{"formula": "H diffusion along the coincidence interface between Mo (110) and Ru (0001)", "case": "15:16 surface unit cells, twist angle 24.7°, in-plane strain in Ru of 3% and 0.9%", "xc": "RPBE", "remark": "the same calculation in r2SCAN missed its lab check; an idealized interface", "H interstitial migration barrier along [-111] [eV]": 0.46, "H interstitial migration barrier along [1-12] [eV]": 0.46}